PBEsol+D3(BJ) run on InGaNAs (Cm) finished: density of electronic states g(E) within roughly 0.4 eV on either side of the Fermi level = 0.131 states/eV per atom
LDA+SOC run on VWGe4 (Pmc21) finished: density of electronic states g(E) within roughly 0.4 eV on either side of the Fermi level = 0.417 states/eV per atom
LDA run on Ni₃CoSi₈ (Pmmm), (001) plane strained biaxially by +1% finished: density of electronic states g(E) within roughly 0.4 eV on either side of the Fermi level = 0.227 states/eV per atom
GGA-PBE run on ordered Ta₀.₅Nb₀.₅O₂ (I4₁md) finished: density of electronic states g(E) within roughly 0.4 eV on either side of the Fermi level = 0.434 states/eV per atom